Calculations on a rutile IrO2(101) slab (5.2 Å slab) with DFT-r2SCAN yield a workfunction of 5.35 eV.
With MS-B86bl, we obtain for the (11-20) surface of Mg4PtPdGe2 (P-6m2) (6.6 Å film) a workfunction of 3.97 eV.
With HISS, we obtain for a Heusler TaCo2Al(110) slab (6.2 Å slab) (remark: doubtful) a workfunction of 4.75 eV.
Calculations on an ultrathin sheet of TiTe (P4/nmm) (number of layers: 4) with HISS yield a workfunction of 3.95 eV.
With DFT-r2SCAN, we obtain for a (0001)-oriented slab of Ca (thickness t ≈ 13 Å) a workfunction of 3.19 eV.
With DFT-HSE06, we obtain for a V(001) slab (Pm-3n) (8.9 Å slab) a workfunction of 4.29 eV. In experiments on V (Im-3m), the work function is 4.12 eV (thermionic).
With r2SCAN+SOC, we obtain for an Ag5Al3(100) slab (C2/m) (13.9 Å slab) a workfunction of 4.26 eV.
Calculations on a (001)-oriented slab of Y3Cu2Zn4 (thickness: approx. 8 Å, indexing: ordered cell, substitution: Lu for outermost Y) with HSE12s yield a workfunction of 3.61 eV.
With optB86b-vdW, we obtain for a TaCoCuAl(110) slab (F-43m) (8.4 Å slab) a workfunction of 4.78 eV.
With DFT-r2SCAN, we obtain for the (10-10) surface of MgAu2Ga (P63/mmc) (7.6 Å film) a workfunction of 4.38 eV.
With DFT-PBEsol, we obtain for an Ag5F6(010) slab (C2/m) (14.6 Å slab) a workfunction of 5.64 eV.
Calculations on an ε-Ni3N(11-20) slab (4.5 Å slab) with DFT-PBEsol yield a workfunction of 4.73 eV.
Calculations on the (100) surface of CaRhBi (Pnma) (14.6 Å film) with DFT-PBEsol yield a workfunction of 4.04 eV.
With HISS, we obtain for a Ti2Ta2Zn(010) slab (Fmmm) (8.7 Å slab) a workfunction of 4.51 eV.
Calculations on a La3CoAl3Si2(10-10) slab (P-62m) (18.4 Å slab) with DFT-HSE06 yield a workfunction of 2.67 eV.
Calculations on a VMnRuCo(110) slab (F-43m) (8.2 Å slab) with DFT-PBEsol (remark: doubtful) yield a workfunction of 4.79 eV.
Calculations on a Mn2Fe5Co(11-20) slab (P3m1) (6.1 Å slab) with DFT-PBEsol (remark: doubtful) yield a workfunction of 4.18 eV.
Calculations on a Ti3Se4(010) slab (C2/m) (8.7 Å slab) with DFT-PBEsol yield a workfunction of 4.44 eV.
Calculations on a Mn2NiAl3(110) slab (P4/mmm) (5.9 Å slab) with DFT-r2SCAN yield a workfunction of 4.61 eV.
Calculations on a ZrV2B2(100) slab (I4/mmm) (10.2 Å slab) with DFT (LDA) yield a workfunction of 4.40 eV.
Calculations on a MoAl(110) slab (Fd-3m) (8.7 Å slab) with HSEsol yield a workfunction of 4.79 eV.
With HSE12s, we obtain for a La3PSe2(010) slab (C2/m) (6.4 Å slab) (remark: doubtful) a workfunction of 2.60 eV.
Calculations on a Ti2Co2Pd(101) slab (P4/mbm) (6.6 Å slab) with DFT-r2SCAN yield a workfunction of 3.75 eV.
Calculations on a (010)-oriented slab of TiRh2 (thickness of about 12 Å, with substitution of the outermost Ti by Mn) with DFT-PBEsol yield a workfunction of 4.92 eV.
Calculations on an ultrathin sheet of W2N3 with DFT (LDA) yield a workfunction of 7.25 eV.
With DFT-r2SCAN, we obtain for a ScPt2Zn(11-20) slab (P63/mmc) (10.6 Å slab) a workfunction of 4.41 eV.
With DFT-PBEsol, we obtain for a CaLa2Ni2(100) slab (Cmmm) (4.1 Å slab) a workfunction of 2.28 eV.
With r2SCAN+rVV10, we obtain for a V8Co(110) slab (I4/mmm) (18.5 Å slab) a workfunction of 5.02 eV.
Calculations on a TiV2Si6(001) slab (C222) (19.1 Å slab) with DFT-HSE06 yield a workfunction of 4.20 eV.
Calculations on a Sc3Ga(311) slab (Pm-3m) (7.8 Å slab) with HSE12s yield a workfunction of 3.36 eV.
With DFT-r2SCAN, we obtain for an In2CoNiSb2(11-20) slab (R3m) (8.7 Å slab) a workfunction of 4.54 eV.
Calculations on a Hf2CoGe2(100) slab (P4/mbm) (6.2 Å slab) with DFT-r2SCAN yield a workfunction of 4.00 eV.